First-principles data

crystal  space group  system  functional  remark  result
WMoSe3Te  P3m1  -  PBE+D3(BJ)  doubtful  conduction-band effective mass 0.78 m_0
Al3PAs2  Imm2  -  DFT (LDA)  doubtful: it includes the strain energy of another functional's geometry  formation energy -0.51 eV atom⁻¹
MnFeNi6  Pmm2  -  revPBE  -  DOS near E_F (about ±0.2 eV) 0.962 states/eV per atom; DOS spin polarization near E_F -44.73 %; largest atomic spin magnetic moment 2.994 Bohr magnetons
GeSb2Te4 (GST124)  -  atomically thin sheet  HSE06@PBE  doubtful  ionization potential (IP) 5.40 eV
Li4SrCS  P-6m2  -  SevenNet-l3i5 (machine-learned potential)  -  elastic stiffness coefficient c11 12.99 GPa; elastic stiffness coefficient c12 91.18 GPa; elastic stiffness coefficient c13 12.47 GPa; elastic stiffness coefficient c33 104.7 GPa; elastic stiffness coefficient c44 -26.26 GPa
Pb2Sn4S3Se3  P2/m  -  MACE-MPA-0 (machine-learned potential)  -  bulk modulus B 50 GPa
FeCo3Pd2  P3m1  -  DFT-PBEsol  -  volume per atom 12.1 Å³/atom
HfZrSiGe  Pm  +2% biaxial strain in the (001) plane, other dimensions held  DFT (r2SCAN)  -  ⟨d_NN⟩ 2.659 Å; shortest Zr nearest-neighbour distance 2.749 Å; largest Zr–ligand distance in the first coordination shell 3.102 Å
Fe2CoPt3Ni2  Pmm2  (001) biaxial strain, ε = +0.5%  EAM (force field)  -  volume per atom 12.2 Å³/atom
Cd2SSe  P3m1  17% unlike-species pairs, P3m1 ordering  hybrid DFT (HSE06)  -  calculated band gap E_g 1.70 eV
Ga2NAs  Pmn2_1  -  PET-OMat-S (machine-learned potential)  -  formation energy -0.21 eV atom⁻¹
Sn2Ge2SeTe3  -  atomically thin sheet  HSE03  doubtful: the step to a band edge, which was taken from another method's bands, may not hold here  ionization potential (IP) 4.04 eV
FeNiSn2  P6/mmm  external pressure of 12 GPa  PET-OMat-S (machine-learned potential)  -  volume per atom 16.2 Å³/atom
KBi2  Fd-3m  (001) biaxial strain, ε = +1.2%  DFT-PBEsol  doubtful: the k-mesh, or the interpolation on it, may be too coarse  volume per atom 35.2 Å³/atom
In5P2As3  R3m  -  DFT-PBEsol  -  lattice constant a 4.248 Å; cell length c 51.99 Å; calculated density 5.277 g/cc; ⟨d_NN⟩ 2.582 Å; shortest P nearest-neighbour distance 2.550 Å; largest P–ligand distance in the first coordination shell 2.579 Å
Al2PSb  R3m  -  DFT (LDA)  without LO-TO splitting  ω_max(Γ) 420 cm^-1